Ti2ZrMoSe8 (C2/m), sheet, 2 layers by HSEsol -> largest spin moment on one atom 1.790 μB
(11-20)-oriented VMnRbCl6 surface (P312), 6.3 Å thick film by HSE -> largest spin moment on one atom 4.453 μB
NiO (R-3m), Re_Ni center, substituted fraction x = 1/14 by GGA-PBEsol (remark: doubtful) -> largest spin moment on one atom 1.403 μB
MoMgF5 (C2/c) by TASK (remark: not the ground state) -> largest spin moment on one atom 2.709 μB
(11-20)-oriented RhLiKF6 surface (P312), 10.5 Å thick film by r²SCAN -> largest spin moment on one atom 0.627 μB
Sr3SiO5 (P4/ncc), Re_Sr center (6-fold site), substituted fraction x = 1/12 by r²SCAN (remark: doubtful: two programs disagree under PBEsol) -> largest spin moment on one atom 2.512 μB
(001)-oriented MnGeO3 surface (C2/c), 5.2 Å thick film by EV93 (remark: not the ground state) -> largest spin moment on one atom 4.468 μB
CrRaS2, thin film exposing the (001) face, approximately 9 Å thick, indexed in the ordered unit cell, with Te on the outermost S sites by HSE -> largest spin moment on one atom 3.513 μB